Simulation summary

Within HSE06, the (110) facet of PdMoTi2 (Fm-3m, no. 225) (4.4 Å thick film) (remark: doubtful: it includes the strain energy of another functional's geometry) is found to have a surface energy σ of 2.23 J/m².
Within HSE06, the (100) surface of KTlS (P21/m) (11.1 Å film) is found to have a surface energy σ of 0.15 J/m².
Within HSE12s+SOC, the (100) surface of WMoCr (P4/nmm) (9.1 Å film) (remark: doubtful: it includes the strain energy of another functional's geometry) is found to have a surface energy σ of 3.88 J/m².
Within PET-OMAD-S (machine-learned potential), the (101) facet of RhMo4V5 (P4/mmm, no. 123) (11.9 Å thick film) is found to have a surface energy σ of 3.11 J/m².
Within PBEsol, the (001) facet of NbTaGe (Pnma, no. 62) (4.2 Å thick film) is found to have a surface energy σ of 2.34 J/m².
Within PET-MAD-S 1.6 (machine-learned potential), the (11-20) surface of Hf2CSb (R-3m) (8.5 Å film) is found to have a surface energy σ of 2.02 J/m².
The (010) facet of Ag2RaSiSe4 (I222, no. 23) (10.9 Å thick film) was studied in PBEsol, where its surface energy σ equals 0.27 J/m².
Within r2SCAN+rVV10, the (10-10) facet of CrTaN (P31m, no. 157) (4.4 Å thick film) (remark: doubtful: it includes the strain energy of another functional's geometry) is found to have a surface energy σ of 2.61 J/m².
The (001) facet of CoRh4V4 (I4/mmm, no. 139) (7.3 Å thick film) was studied in optB88-vdW (remark: doubtful: it includes the strain energy of another functional's geometry), where its surface energy σ equals 2.84 J/m².
The (001) surface of Ca2WO5 (C2) (16.1 Å film) was studied in BEEF-vdW (remark: doubtful: it includes the strain energy of another functional's geometry), where its surface energy σ equals 0.68 J/m².
The (100) facet of ordered Cd0.25Hg0.5Zn0.25S (I-42m, no. 121) (8.6 Å thick film) was studied in r2SCAN+SOC (remark: doubtful: it includes the strain energy of another functional's geometry), where its surface energy σ equals 0.71 J/m².
The (110) surface of InGaAs2 (I-42d) (12.5 Å film) was studied in PBEsol, where its surface energy σ equals 0.62 J/m².
The (101) facet of AlGaSrS4 (P4/nbm, no. 125) (9.2 Å thick film) was studied in r2SCAN, where its surface energy σ equals 0.73 J/m².
Within r2SCAN+SOC, the (110) facet of L21 SnCuRh2 (8.7 Å thick film) (remark: doubtful: it includes the strain energy of another functional's geometry) is found to have a surface energy σ of 1.71 J/m².
Within r2SCAN+D3(BJ)-ATM+SOC, the (100) surface of BaAg2InSe4 (I-42m) (10.8 Å film) (remark: doubtful: it includes the strain energy of another functional's geometry) is found to have a surface energy σ of 0.51 J/m².
Within PET-OMAD-S+D3(BJ) (machine-learned potential), the (100) facet of PtCs2H4 (P4_2/mnm, no. 136) (6.1 Å thick film) is found to have a surface energy σ of 0.31 J/m².